Computed values

Q: What does DFT-r2SCAN give for V₂O₅ (space group P2₁/c, No. 14) (element: Li)?
A: The average binding energy of interstitial Li is 3.59 eV, the average open-circuit voltage (OCV) for Li insertion is 3.59 V, the volume increase of the Li-filled structure relative to the unfilled host is 1.2 %, the lithium atoms accommodated per host formula unit is 0.5 and the energy above competing phases after full Li insertion is -1 meV atom⁻¹.

Task: estimate the r2SCAN+U result for FePO₄ (space group I-4, No. 82) (element: Li).
Answer: average binding energy of interstitial Li 3.22 eV, average open-circuit voltage (OCV) for Li insertion 3.22 V, volume increase of the Li-filled structure relative to the unfilled host -14.3 %, lithium atoms accommodated per host formula unit 1 and energy above competing phases after full Li insertion 44 meV atom⁻¹